Calculated properties

compound, functional, remark, adsorption free energy in the harmonic approximation at 200 °C and 10 Pa [eV], adsorption free energy in the harmonic approximation at 300 °C and 10 Pa [eV], adsorption free energy in the harmonic approximation at 400 °C and 10 Pa [eV]
"AlCl2I adsorbate on D0₂₃-type ZrAl3(110), Al termination", optB88-vdW//rev-vdW-DF2, the same calculation in rev-vdW-DF2 missed its lab check on binding energies, -0.98, -0.71, -0.45
H2O adsorbed on Al/Ru-terminated RuAl(110), optB88-vdW//rev-vdW-DF2, the same calculation in rev-vdW-DF2 missed its lab check on binding energies, 0.52, 0.72, 0.92